Within HSE, the copper–lanthanum complex (Cu_i–La_Al) in alpha-aluminium oxide (R-3c) (remark: the host may rearrange around La_Al–Cu_i(-1); the host may rearrange around Cu_i(-1)) is found to have an association energy (n-type limit, EF = Ec, positive = bound) of 0.75 eV.

Zr9S2 (110) (I41/amd) (top layer 2 Zr, then 2 Zr and 2 Zr) was studied in r²SCAN, where its half the trace of the surface stress tensor (tensile positive) equals 1.2 N/m.